- a shorted capacitor of tetragonal (P4mm) PbTiO3 (001) between O-ended IrO2(110) electrodes, 11 cation planes thick, ending in PbO, rutile IrO2 strained to fit the film, single domain, at the interface that the polarization points toward: r2SCAN+rVV10 (remark: not checked against measurements; an electrode reconstructed; an interface reacted) 2D density of Pb(film)···O(electrode) close contacts 6.6 per nm², d_min(Pb_film–O_electrode) 2.24 Å, average length of interfacial contacts between Pb atoms of the film and O atoms of the electrode 2.39 Å, 2D density of Pb(film)···Ir(electrode) close contacts 6.6 per nm², d_min(Pb_film–Ir_electrode) 2.87 Å, average length of interfacial contacts between Pb atoms of the film and Ir atoms of the electrode 3.07 Å